We ran SevenNet-l3i5 (machine-learned potential) on orthorhombic TiIrO4 (Cmmm) and found that its energy relative to the I41md order is -2.741 meV/atom.
When WSiO4 (Pmmm) (Pmm2 order with 50% unlike pairs) is calculated with CHGNet 0.3.0 (machine-learned potential) (remark: doubtful: a label or description may not fit the structure that was computed), the energy relative to the I41md order is 26.52 meV/atom.